formula & case & functional & remark & IR band intensity per simulation cell (electric field along the surface normal) [km/mol] \\
\hline
OH-terminated α-cristobalite SiO$_{2}$(101) with 4.9 single Si-OH groups per nm² & band of the Si-O stretch of O bonded to Hf and Si (mixed with the Si-O stretch of OH bonded to Si; one mode per cell) at the reacting site after the step O-Hf(OMe)3* → O-HfH(OMe)2* + H2C=O (earlier: Hf(OMe)4 monomer binds at O-H and loses OMe as MeOH), 1.6 nm² cell & DFT (PBEsol) & not checked against measurements; another conformer than in r2SCAN+rVV10; the product may have lower forms & 280 \\
Si(110) surface with all other sites capped by H & band of the antisymmetric deformation of CH3 bonded to Si (2 modes per cell) at the reacting site after the step SiH3CH3(g) → SiH3* + CH3* (at two bonded surface atoms (bare Si and bare Si)), 1.3 nm² cell & DFT (PBEsol) & not checked against measurements; the product may have lower forms & 1.5 \\
amorphous InGaZnO$_{4}$ with a surface OH density of 6.9 nm⁻² & band of the Ga-O stretch of OH bonded to Ga (one mode per cell) at the reacting site after the step O-SiH2(NHtBu)* + H2O → O-SiH2(OH)* + tBuNH2 (earlier: SiH2(NHtBu)2 binds at O-H and loses NHtBu as tBuNH2), 1.2 nm² cell & DFT (PBEsol) & not checked against measurements; one small patch, and a learned potential made the glass; the product may have lower forms & 6.4 \\